Lu3Si5 on Si(001), with segregated Mo was studied in r2SCAN with HSE06 band edges (remark: this method failed its lab check), where its electron barrier equals 0.14 eV and its hole barrier equals 0.98 eV.
Within r2SCAN with HSE06 band edges, the 6H-SiC(000$\bar{1}$)–HfRh$_{3}$ interface (remark: this method failed its lab check) is found to have an electron barrier of 1.18 eV and a hole barrier of 1.73 eV.
the ZnO(10$\bar{1}$0)–Ti$_{2}$Pd interface was studied in r2SCAN with HSE06 band edges (remark: this method failed its lab check), where its electron barrier equals -0.19 eV and its hole barrier equals 2.69 eV.
the Si(100)–TiSi interface, with segregated Hf was studied in r2SCAN with HSE06 band edges (remark: this method failed its lab check), where its electron barrier equals 0.47 eV and its hole barrier equals 0.65 eV.
Within r2SCAN+rVV10 with HSE06 band edges, MgF$_{2}$(101) covered by Cr(110) is found to have an electron barrier of 2.85 eV.
the PrMg(110) (Pm$\bar{3}$m)/In$_{6}$S$_{7}$(101) (P2$_{1}$/m) contact was studied in r2SCAN+rVV10 with HSE06 band edges (remark: this method failed a lab check: a barrier's change between two metals on one substrate; 4f levels left out), where its electron barrier equals -0.09 eV and its hole barrier equals 0.80 eV.
Within r2SCAN+rVV10 with HSE06 band edges, Y$_{2}$O$_{3}$(110) covered by RuAl(110) is found to have an electron barrier of 2.40 eV.
the AlGaAs$_{2}$(001)–La$_{2}$Sb interface was studied in r2SCAN with HSE06 band edges (remark: this method failed its lab check), where its electron barrier equals 0.61 eV and its hole barrier equals 1.13 eV.